DFT results

According to the learned potential PET-MAD, at its own relaxed structure and not DFT's, the bismuth scandium oxide BiScO3 (R3c) has a volume, as a learned potential alone relaxes it of 13.65 Å³ per atom, a formation energy, as a learned potential alone relaxes it of -2.561 eV per atom and an energy above rivals, as a learned potential alone relaxes it of 20 meV per atom.
According to HSE06+D3, In3AsSe2S (Pmn21) has a volume of 27.1 Å³/atom.
At the r2SCAN+rVV10 level, the sodium yttrium fluoride Na3YF6 (Fm-3m) shows an energy of formation of -3.38 eV/atom.
According to r2SCAN, the sodium cadmium phosphide NaCdP (Pnma) has a density of 4.41 g/cm³, an energy above competing phases of -96 meV/atom and a cohesive energy of 2.30 eV/atom.
According to r2SCAN+rVV10, NaAlSeS (Ima2) (remark: without LO-TO splitting) has a top optical phonon of 474 cm-1.
According to r2SCAN+rVV10 with independent particles and G0W0's gap, Hf2SnGeTe6 (Cm) (gap: G0W0, wavelength: 1064, thickness: 500) has a spread of the onset of absorption between polarisations of 0.33 eV, a limiting solar efficiency of a film 500 nm thick of 16.9 % and an electronic permittivity by independent particles of 13.05.
At the r2SCAN level, the W-Re compound W3Re (Pm-3n) shows an energy of formation of 0.03 eV/atom.
According to r2SCAN+rVV10, from the optical spectrum, Pt2ZnAl3 (Pn-3m) has a plasma energy of the free electrons of 6.96 eV.